First-principles data

Formula; Case; Method; Remark; Lowest principal value of the elastic dipole (positive if it expands the crystal) (charge +1, Fermi level at the valence band top) [eV]; Middle principal value of the elastic dipole (positive if it expands the crystal) (charge +1, Fermi level at the valence band top) [eV]; Highest principal value of the elastic dipole (positive if it expands the crystal) (charge +1, Fermi level at the valence band top) [eV]
4H-SiC; nitrogen replacing carbon neighboring titanium replacing silicon, ground-state configuration in each charge state; DD-r²SCAN; not checked against measurements; -4.5; 4.2; 10.1